Computed values

We ran TPSS on SnNi2 (Fd-3m) and found that its theoretical bandgap energy is 0.00 eV.
When VCu2TeS3 (Cm) ((001) in-plane biaxial strain of +0.75%) is calculated with r2SCAN+D3(BJ), the lowest ω_opt(Γ) (< 0 if imaginary) is 77.87 1/cm.
We ran r2SCAN on Ag2MgGeSe2Te2 (C2) and found that its lowest ω_opt(Γ) (< 0 if imaginary) is 33.86 1/cm.
When Pt3Ti5 (P-4m2) is calculated with r2SCAN-L, the formation enthalpy is -0.78 eV/atom.